Computed values

compound; system; functional; remark; shortest bond from adsorbate N to surface Ru [Å]
NH2 adsorbed on Ru(0001) precovered with 1 ML H in fcc hollows; not dissociated, surface concentration 0.99E14 cm-2; vdW-DF2; "at best metastable, as a reacted form is lower in r2SCAN+rVV10; a bond of the surface opens"; 2.16